Calculated properties

Compound & Symmetry & System & Theory & Remark & Result \\
\hline
Ge1 Pd1 Te4 & P2/m & - & HSE06 & - & near-Fermi-level density of states (DOS, window half-width ≈ 0.2 eV) 0.434 states/eV per atom \\
BaCu4As2 & Cmmm & +2.4% biaxial strain in the (100) plane, other dimensions held & PBEsol & doubtful & energy relative to the unstrained structure 10.38 meV per atom \\